First-principles data

At the rev-vdW-DF2 level, TiF$_{4}$ on unpassivated, bare Mo(110) (associative (non-dissociative) adsorption at 0.89 nm⁻²) shows a shortest interfacial Ti-Mo bond, adsorbate Ti to substrate Mo of 2.65 angstrom.